Simulation summary

Ru3Ir7 [C2/m, no. 12]
functional: r2SCAN
E_f: -0.04 eV atom⁻¹

Bi2GeSe4 [R3m]
functional: r2SCAN+rVV10
E_f: -0.34 eV atom⁻¹

LuFe6Sn6 [P6/mmm, no. 191]
functional: r2SCAN
E_f: -0.06 eV atom⁻¹

Cs2Th2S5 [Cmce, no. 64]
functional: r2SCAN+rVV10
E_f: -2.09 eV atom⁻¹

AuGeTe [P-3m1, no. 164]
functional: r2SCAN+D4
E_f: 0.08 eV atom⁻¹

Ba3ZnNb2O9 [P-3m1]
functional: r2SCAN
E_f: -3.02 eV atom⁻¹

GaCl2 [Pnna, no. 52]
functional: HSE06+D3
E_f: -1.22 eV atom⁻¹
lab value: formation enthalpy = -168.2 kcal/mol for Ga2Cl4, or -1.216 eV/atom

Li3Ti2V3O10 [P-1]
functional: r2SCAN+U
E_f: -2.71 eV atom⁻¹

orthorhombic ZnSb [Pbca, no. 61]
functional: r2SCAN
E_f: -0.07 eV atom⁻¹
lab value: formation enthalpy = -3.6 kcal/mol (298 K)

Mg3MoN4 [Pmn2_1, no. 31]
functional: r2SCAN+rVV10
E_f: -1.03 eV atom⁻¹

SrPtIn2 [Cmcm, no. 63]
functional: r2SCAN
E_f: -0.80 eV atom⁻¹

SmP3O9 [C222_1, no. 20]
functional: r2SCAN+rVV10
E_f: -2.76 eV atom⁻¹

CuHg2BS4 [I-4]
functional: r2SCAN
E_f: -0.31 eV atom⁻¹

YRu2Al10 [Cmcm, no. 63]
functional: r2SCAN
E_f: -0.56 eV atom⁻¹

TiRuO4 [Cmmm, no. 65]
functional: r2SCAN
E_f: -2.20 eV atom⁻¹

Cu5Zn2Ge [Pm]
functional: r2SCAN
E_f: -0.03 eV atom⁻¹

ScCuIn2 [I4/mmm, no. 139]
functional: r2SCAN
E_f: -0.38 eV atom⁻¹

HfRu6P4 [P-6m2, no. 187]
functional: r2SCAN
E_f: -0.75 eV atom⁻¹

Cu2CoSiO5 [C2/m, no. 12]
functional: r2SCAN+U
E_f: -1.67 eV atom⁻¹

Sr2CoNiGe2N [Cm, no. 8]
functional: r2SCAN
E_f: -0.54 eV atom⁻¹

spinel HgCr2O4
functional: r2SCAN+U
E_f: -1.82 eV atom⁻¹

CuAl2Se3I [Cm, no. 8]
functional: HSE06
E_f: -0.83 eV atom⁻¹

ordered Ba0.5Sr0.5O [R-3m, no. 166]
functional: r2SCAN
E_f: -2.85 eV atom⁻¹

Ga2GeO5 [P-1, no. 2]
functional: HSE06
E_f: -1.85 eV atom⁻¹